crystal  space group  system  method  remark  result
ErMo(CN)8·4H2O  P4/nmm  -  r2SCAN+rVV10  4f levels left out  layer electron affinity 5.90 eV; layer thickness between outermost nuclei 7.07 Å; layer strain when freed -3.8 %; layer spacing in the crystal 7.66 Å; shortest contact between layers 1.83 Å
zinc-blende SiGe  F-43m  Sb on Si's site next to a vacancy of Si, an ordered alloy  HSE06  Sb_Si–v_Si(+1) can rearrange into a lower defect; Sb_Si–v_Si can rearrange into a lower defect  binding energy (positive if they attract) (Fermi level at the valence band's top) 0.25 eV
Cr4GeTe8  F-43m  (111) surface, ending in Ge over 4 Te and, on the other side, ending in Cr over 3 Te  r2SCAN+rVV10  -  mean surface energy 0.46 J/m²; mean tensile surface stress averaged over directions 0.4 N/m
AgCr2Te4(110) slab  Fd-3m  half a plane of Cr termination above Te  r2SCAN+rVV10  -  surface energy 0.79 J/m2
AgBiF4(100) slab  P4/mmm  half a plane of BiF2 termination above AgF2  r2SCAN  -  tensile surface stress averaged over directions 0.7 N/m
stannite-type CuZn2InS4(110) slab  -  CuInS2 termination above S, from the bulk band edges  r2SCAN  -  ionization potential 5.35 eV
PuBr2F  P6_3/mmc  -  r2SCAN+rVV10  -  formation energy -2.70 eV/atom
YBO2Se  Cmc21  N on O's site, site 4a at 0 0.03 0.08  DD-RSH-CAM  -  transition level above valence band (0/-1) 0.12 eV; transition level below conduction band (0/-1) 4.19 eV